{"compound": "Mo1 O8 Sr2 W1", "space_group": "I-4m2, No. 119", "method": "LDA", "remark": "doubtful: it includes the strain energy of another functional's geometry", "ΔE_mix vs. I41/amd SrWO4 and I41/amd SrMoO4 [meV/atom]": 0.017}